## Sn2BiSbSe6 (R3)
EV93 results
remark: doubtful: the gap is so narrow that the bands may be inverted
m_h* (harmonic average over directions): 0.242 m0